Computed values

According to r2SCAN meta-GGA, iridium interstitial in amorphous La<sub>2</sub>Hf<sub>2</sub>O<sub>7</sub> (energetically preferred site of each cell, arithmetic mean over cells) (remark: not checked against measurements; a learned potential made the glass) has an ε(3+/2+) − E<sub>v</sub> of 1.27 eV, an ε(2+/+) − E<sub>v</sub> of 1.57 eV and an ε(+/-) − E<sub>v</sub> of 2.36 eV.
At the r2SCAN meta-GGA level, a regular Si-Si bond with added H and Cl near the interface of SiO2 on Si0.75Ge0.25(001) strained to Si (1.6 Å into the Si0.75Ge0.25 from interface 1) (remark: one site in one model; shallow levels aren't counted) shows a charge state with the lowest formation energy at every Fermi level in the Si<sub>0.75</sub>Ge<sub>0.25</sub> gap of 0.00 e.
According to r²SCAN on HSE06 geometries, Mg on Hf's site next to Ti on Hf's site in HfO2 (Pca21) (charge -1, spin 1/2, about C1 symmetry, nucleus: Hf with 7 O at 2.02 to 2.25 Å, 2.25 Å from the atom with the most spin) (remark: this charge is never the stable one; the electron may be partly the host's own; the isotropic part lacks core polarization) has a Hf-177 isotropic HFCC of -15.2 MHz and a ¹⁷⁷Hf anisotropic hyperfine parameter b (A∥ = a + 2b) of 0.26 MHz.
According to r²SCAN+rVV10, the reaction N-H* + AlMeCl2 → N-AlCl2* + CH4 (first ligand exchange) on β-Si<sub>3</sub>N<sub>4</sub>(0001) terminated with 6.0 NH<sub>2</sub> and 6.0 NH groups per nm² (computational cell spanning 1.50 nm^2) has a TS bond length of the new H-C bond of 1.42 Å, a TS bond length of the new Al-N bond of 1.84 Å, a saddle-point distance R(N···H) of the bond broken in the reaction of 1.39 Å, a saddle-point distance R(Al···C) of the bond broken in the reaction of 2.12 Å and a transition-state ν<sub>imag</sub> (lower bound) of 1393 cm^-1.